DFT results

PBEsol+DMFT gives Mg2TiO4 (P-3m1) (+4.5% shear strain between [1-100] and [0001]) a maximum long-time d-shell magnetic moment in the paramagnetic phase of 0.000 μ_B and a max. instantaneous d moment of 1.223 μ_B.